Computed values

gallium mononitride (GaN), freestanding sheet / DFT (PBEsol) / CBM depth below vacuum: 3.25 eV